formula & system & theory & remark & E$_{ads}$ of the molecule (negative = bound) [eV] \\
\hline
hydroxyl-covered ($\bar{1}$11) face of monoclinic-phase HfO$_{2}$ with 2.3 singly coordinated and 2.3 bridging OH species per nm² & MoCl5 adsorbed, cell footprint 1.31 nm² & HSE06-D3(BJ)//r2SCAN+rVV10 & not checked against measurements; includes a rearrangement of the surface & -3.59 \\